{"formula": "InGaZnO4 in a low-density amorphous state at 4.75 g/cm³", "case": "O atom (bonded to 1 In, 1 Ga and 1 Zn; 3.10 Å from the defect) at an O vacancy holding one H (charge -1; as H on metal; the missing O was bonded to 1 In, 1 Ga and 1 Zn; nearest metals In at 1.7 Å, Zn at 1.8 Å, Ga at 2.3 Å, In at 3.7 Å and In at 4.2 Å)", "xc": "DFT-r2SCAN", "remark": "such values missed their lab check; a learned potential made the glass; metals trap two of the electrons, and in HSE06 such forms are almost never as stable as charge +1", "C_Q(¹⁷O) [MHz]": -5.11, "quadrupolar asymmetry": 0.53}
{"formula": "NH2/NH-terminated β-Si3N4(0001) (6.0 NH2 nm⁻², 6.0 NH nm⁻²)", "case": "band of the symmetric N-H stretch of weakly hydrogen-bonded NH2 bonded to Si (one mode per cell) at the reacting site after the step N-H* + SiMe2(NMe2)2 → N-SiMe(NMe2)2* + CH4, 1.5 nm² cell", "xc": "rev-vdW-DF2", "remark": "the product may have lower forms", "avg. bond length (stretching bonds) [Å]": 1.024}
{"formula": "Si(100)-(2×1), with one Cl on each dimer atom", "case": "surface Cl atom (bonded to Hf of the adsorbate; 2.1 Å above the adsorbate-free surface's top heavy atom) beside reacted HfF4 (turned into ClF4Hf (with Cl from the slab, on Si)), coverage 0.85 per nm²", "xc": "r2SCAN+rVV10", "remark": "other products may be lower", "r(Cl_surf–Hf_ads) [Å]": 2.34}
{"formula": "P21/c monoclinic phase of Hf0.5Zr0.5O2 with Er dopants at 6.25% of cation sites and charge-neutralizing O vacancies at 1.56% of sites", "case": "clamped to the polar phase's (001) plane at -2% biaxial strain, in its own lowest orientation, one quasi-random Hf15Zr15Er2O63 cell", "xc": "r2SCAN+rVV10", "remark": "not checked against measurements", "mean strain-clamped static permittivity, electronic plus ionic": 17.2, "clamped out-of-plane static dielectric constant with the long axis normal to the film and the 2-fold axis in-plane": 15.1, "average ion-clamped dielectric constant ε_∞": 4.69, "ε_min^S (static, smallest principal value)": 14.8, "intermediate principal clamped static permittivity ε^S": 18.1, "largest principal static dielectric constant at fixed strain": 18.8}